Crystal & Symmetry & System & Method & Remark & Result \\
\hline
CdMoTeO$_6$ (cadmium telluromolybdate) & P-42$_1$m & - & r2SCAN+D4 & - & formation energy -1.68 eV atom⁻¹ \\
CeCo3B2 & P6/mmm & - & r2SCAN meta-GGA & - & largest site-resolved magnetic moment 0.73 μB; saturation magnetisation μ_0M_s 0.00 T; abs(P(E$_F$)) 40 %; energy of the lowest non-ferromagnetic order relative to the ferromagnetic state -24 meV per magnetic atom \\
Ga$_2$AgLiTe$_4$ & I-4 & (101) slab & r2SCAN+rVV10 & - & surface energy σ 0.44 J/m2 \\
PrPdIn5 & P4/mmm & (100) surface & r2SCAN meta-GGA & - & surface energy σ 0.77 J/m2 \\
Ac$_2$Sr$_2$O$_5$ & Cmce & - & r2SCAN meta-GGA & - & depth of the hole polaron level 1.58 eV; hole self-trapping energy 0.467 eV \\
AuInSe2 & I-42d & - & r2SCAN+rVV10 & - & formation energy -0.34 eV atom⁻¹ \\
Pt3P2S8 & P-3m1 & (0001) surface & r2SCAN+rVV10 & - & surface energy σ 0.19 J/m2 \\
ZnAl10O16 & Cm & (20-3) surface & r2SCAN meta-GGA & may be polar & surface energy σ 1.83 J/m2 \\